MgO (space group Fm-3m), Ga on Mg's site next to a vacancy of O, in its lowest form at each charge by DD-r2SCAN (remark: not checked against measurements) => transition level ε(+1/0) measured from the VBM 6.95 eV, pressure coefficient of the (+1/0) transition level relative to the valence band maximum 35 meV/GPa, pressure dependence of the (+1/0) level depth below EC, d(EC − ET)/dP 30 meV/GPa
interstitial O in amorphous In-Ga-Zn oxide (In:Ga:Zn = 1:2:1), charge -1, with O bonded to Zn at 1.99 Å, In at 2.06 Å, In at 2.22 Å by r2SCAN (remark: a learned potential made the glass) => QTAIM charge of that O atom -1.09 e
subsurface interstitial P under the Si-terminated C49-TiSi2(021) surface, axes a < c < b, 1.2 P atoms/nm², most stable site up to 2.37 Å deep by rev-vdW-DF2 (remark: the real surface would probably be partly covered by its own adatoms; a host atom moved far off its site; metastable, as a structure with a displaced host atom lies over 1 eV lower) => P vib. freq. (fixed host, min. of 3 modes) 186 cm-1, second lowest of the three P normal-mode frequencies in a rigid host 355 cm-1, vibrational wavenumber of P in the frozen host (highest of its three modes) 392 cm-1
amorphous In-Ga-Zn-O (In:Ga:Zn = 1:4:1), O atom (bonded to 1 In and 2 Ga; 3.03 Å from the defect) at an O vacancy (charge 0; the missing O was bonded to 1 Ga and 2 Zn; nearest metals Zn at 1.5 Å, Ga at 1.7 Å, Zn at 1.9 Å, Ga at 3.2 Å and In at 3.6 Å) by HSE06 on r2SCAN geometries (remark: such values missed their lab check; a learned potential made the glass; includes a lasting rearrangement of the glass) => ¹⁷O NMR quadrupolar coupling parameter C_Q 5.45 MHz
Si(100)-(2×1):Cl with one Cl per dimer atom, etch step (*Si)2(*SiCl)SiCl + FNO(g) → (*Si)(*SiCl)SiClF + *Si(NO) (FNO breaking the Si-Si back bond), 1.18 nm² cell by HSE06-D3(BJ)//r2SCAN+rVV10 (remark: its k-points omit Γ, so the gap may be too wide) => calculated Eg of the thin slab before reaction, surface states included 1.95 eV, energy of the highest occupied state of the initial slab, referenced to vacuum -6.55 eV, vacuum-aligned LUMO level of the starting slab -4.60 eV
underdense amorphous InGaZnO4 of density 5.53 g/cm³, O atom (bonded to 2 Ga and 1 Zn; to 1 In, 2 Ga and 1 Zn without the defect; 1.48 Å from the defect) at an O vacancy (charge +2; the missing O was bonded to 1 In, 1 Ga and 2 Zn; nearest metals Zn at 1.5 Å, Ga at 2.3 Å, In at 2.4 Å, Ga at 3.2 Å and Zn at 3.3 Å) by r2SCAN (remark: not checked against measurements; a learned potential made the glass; without the cell's charged background, about 0.2 eV higher per unit of positive charge; with the core hole its sign may differ) => initial-state oxygen 1s core-electron binding energy minus its mean value in the film without defects 0.69 eV, O 1s BE shift (initial state only, same atom, defective minus pristine) 0.68 eV
Ti-doped Σ9 (221)[1-10] symmetric tilt grain boundary in bcc W, one solute atom per 0.90 nm² by PBEsol (remark: the same calculation in r2SCAN missed its lab check) => solute segregation energy to the lowest-energy site from a substitutional site in bulk W (negative if bound) -0.09 eV
amorphous indium gallium oxide with an atomic In:Ga ratio of 1:5, Ga atom (with a share of the trapped electrons; neighbours O at 1.85, 1.91 and 1.92 Å; nearest metal Ga at 2.42 Å; 1.53 Å from the defect) at an O vacancy (charge 0; the missing O was bonded to 3 Ga; nearest metals Ga at 1.5 Å, Ga at 1.6 Å, Ga at 2.3 Å, In at 3.5 Å and Ga at 3.7 Å) by LAK ΔSCF on r2SCAN geometries (remark: not checked against measurements; a learned potential made the glass) => Ga 2p core-level binding energy shift relative to the Ga average in the defect-free film -0.18 eV
alpha-quartz SiO2 (space group No. 154), H-F pair (H(i)–F(O)), net spin 1 μB at charge +1 and 0 μB at charge 0 by DD-r2SCAN (remark: one charge is never the lowest (negative U); such values missed their lab check) => Franck–Condon relaxation energy in charge state +1 after a vertical transition from charge state 0 2.46 eV, Franck–Condon relaxation energy in charge state 0 after a vertical transition from charge state +1 4.46 eV
interstitially incorporated C close to where the Al2O3 film meets the 4H-SiC(0001) substrate, 5.4 Å into the 4H-SiC from interface 2, the C face, (000-1), of 4H-SiC against Al2O3, bonded to 1 C + 2 Si at charge +2, bonded to 4 Si at charge -2 by r2SCAN (remark: one site in one model; the defect moves or rebonds away from this site; its depth differs with its charge; the same calculation in HSE06 missed its lab check) => -1/-2 trap level above the valence band edge of 4H-SiC 2.29 eV
amorphous In-Ga-Zn oxide (In:Ga:Zn = 5:1:3), In atom (bonded to 5 O; to 6 O without the defect; 3.87 Å from the defect) at an O vacancy (charge +2; the missing O was bonded to 2 In and 2 Zn; nearest metals In at 2.1 Å, Zn at 2.4 Å, In at 2.5 Å, Zn at 2.7 Å and Zn at 2.9 Å) by r2SCAN (remark: not checked against measurements; a learned potential made the glass; includes a lasting rearrangement of the glass; without the cell's charged background, about 0.2 eV higher per unit of positive charge; with the core hole its sign may differ) => initial-state indium 1s core-electron binding energy minus its mean value in the film without defects 0.09 eV, In 1s BE shift (initial state only, same atom, defective minus pristine) 0.09 eV
short-circuited Pd/PbZr0.5Ti0.5O3/Pd heterostructure (tetragonal P4mm film, all layers (001)-oriented), 17 cation planes thick, ending in PbO, ordered alloy, fcc Pd strained to fit the film, single domain, at the interface that the polarization points away from by r2SCAN+rVV10 (remark: not checked against measurements; an interface reacted) => interfacial separation (outermost film cations to first electrode plane) 2.32 Å, first-layer buckling of the electrode 0.00 Å, Q_Bader/A of the electrode's nearer half 2.02 e/nm², mean Bader charge on the outermost oxygen atoms of the film -1.06 e, max. height of film O above the film's terminating cation layer 1.30 Å
amorphous Ga-Zn oxide (Ga:Zn = 1:2), Zn atom (with a share of the trapped electrons; neighbours O at 1.94, 1.99 and 2.11 Å; nearest metal Ga at 2.40 Å; 1.74 Å from the defect) at an O vacancy with one H 3.8 Å away (charge -1; as H on metal; the missing O was bonded to 2 Ga and 1 Zn; the metals nearest to the vacant site are Zn at 1.7 Å, Ga at 1.8 Å, Zn at 2.1 Å, Zn at 2.4 Å and Zn at 2.8 Å) by HSE06 ΔSCF on r2SCAN geometries (remark: not checked against measurements; a learned potential made the glass; metals trap two of the electrons, and in HSE06 such forms are almost never as stable as charge +1; without the cell's charged background, about 0.2 eV higher per unit of positive charge) => Zn 2p core-level binding energy shift relative to the Zn average in the defect-free film -0.30 eV
lone B ad-atom on Ni(100) by transition-state theory on r2SCAN+rVV10 (remark: this method missed its lab check on barriers; the prefactor is assumed, and may be tenfold off) => site-to-site jump frequency per path along the easiest direction at 25 °C 1.8e-05 s⁻¹, site-to-site jump frequency per path along the easiest direction at 100 °C 0.077 s⁻¹, site-to-site jump frequency per path along the easiest direction at 250 °C 1100 s⁻¹, site-to-site jump frequency per path along the easiest direction at 400 °C 240000 s⁻¹
bare Ru(0001), reaction RuO4 → RuO3* + O* (dissociative adsorption), 1.01 nm² cell by r2SCAN+rVV10 => ZPE(adsorbed state before reaction) − ZPE(separated reactants) -0.03 eV
diffusion of the Si self-interstitial along the (114)[1-10] symmetric tilt grain boundary in C11b WSi2 by PBEsol (remark: not checked against measurements; may depend on the cell's width) => migration barrier in the easiest direction minus the bulk's, plus the segregation energy -3.86 eV
amorphous In-Ga-Zn-O (In:Ga:Zn = 1:1:2), O atom (bonded to 1 In, 1 Ga and 2 Zn; 3.03 Å from the defect) at an O vacancy (charge +2; the missing O was bonded to 4 In; nearest metals In at 2.3 Å, In at 2.4 Å, In at 2.4 Å, Zn at 2.8 Å and In at 3.3 Å) by r2SCAN (remark: such values missed their lab check; a learned potential made the glass; includes a lasting rearrangement of the glass) => ¹⁷O NMR quadrupolar coupling parameter C_Q -3.18 MHz, quadrupolar asymmetry parameter ηQ 0.57
Re (space group No. 194), unsupported (0001) film with a thickness of 2.23 nm, made, 10 atomic layers, 300 K, current along [1-100] by PBEsol on rescaled r2SCAN geometries (remark: not checked against measurements) => ballistic Landauer conductance per unit width at μ − EF = -0.2 eV 38.2 G₀/nm, ballistic Landauer conductance per unit width at μ − EF = -0.1 eV 33.7 G₀/nm, ballistic Landauer conductance per unit width at μ − EF = +0.1 eV 30.2 G₀/nm, ballistic Landauer conductance per unit width at μ − EF = +0.2 eV 29.0 G₀/nm
Pca2₁ ZrO2 with La on 12.5% and W on 6.25% of the cation sites, stress-free, one quasi-random Zr26La4W2O64 cell, lowest unconstrained path found for polarization reversal in 32 formula units by PBEsol (remark: not checked against measurements; the path passes a structure below both polar states; its saddle is one of uniform reversal) => energy barrier for polarization reversal 4.7 meV per formula unit
AlN, Ga-C pair (Ga(Al)–C(N)), charge 0, spin 1/2, about C1 symmetry, nucleus: C with 1 Ga at 1.93 Å and 3 Al at 1.94 to 2.04 Å, part of the defect and with the most spin by HSE06 => isotropic ¹³C hyperfine coupling constant 23.5 MHz, anisotropic ¹³C HFC A_aniso (A∥ = A_iso + 2A_aniso) 55.9 MHz, integrated spin magnetization in the atom's Voronoi volume 0.616 electrons, site-projected net spin of s character (PAW sphere) 0.014 electrons, p-orbital spin population in the atom's PAW sphere 0.315 electrons
N vacancy with added H and F near the interface of Si3N4 on the polar faces of GaN, 1.2 Å into the amorphous Si3N4 from interface 1, the Ga face, (0001), of GaN against Si3N4 by HISS (remark: one site in one model; one charge is only metastable; the same calculation in HSE06 missed its lab check) => (+1/0) charge transition level above the VBM of GaN 5.17 eV, (+1/-1) charge transition level above the VBM of GaN 4.14 eV
polar orthorhombic (Pca21) Hf0.5Zr0.5O2 with Ba on 6.25% of the cation sites and Nb on 12.5% of the cation sites, stress-free, one quasi-random Hf13Zr13Nb4Ba2O64 cell, single domain, axis 1 the long one and 3 along the polarization as counted from fluorite by HSE06 (remark: not checked against measurements) => piezoelectric coefficient d33 -3.7 pm/V, piezoelectric coefficient d31 -14.7 pm/V, piezoelectric coefficient d32 -3.9 pm/V, piezoelectric coefficient d15 -9.0 pm/V, piezoelectric coefficient d24 4.5 pm/V, effective thin-film piezoelectric constant d33,f, clamped in plane, along c -6.90 pm/V
amorphous In-Ga oxide (In:Ga = 1:1), O atom (bonded to 2 In and 1 Ga; 1.79 Å from the defect) at interstitial H (charge +1; as a hydroxyl; nearest metals Ga at 2.4 Å, Ga at 2.4 Å, In at 2.8 Å, In at 2.9 Å and Ga at 3.0 Å) by HSE06 on r2SCAN geometries (remark: such values missed their lab check; a learned potential made the glass; includes a lasting rearrangement of the glass) => ¹⁷O NMR quadrupolar coupling parameter C_Q 4.58 MHz
ferroelectric orthorhombic HfO2, H-H pair (H(i)–H(i)), charge -2, C1 symmetry, local vibrational mode: the 3rd highest of 6 by RPBE at r2SCAN's lattice => ω_harm (96-site cell, 1 k-point) 1366 cm-1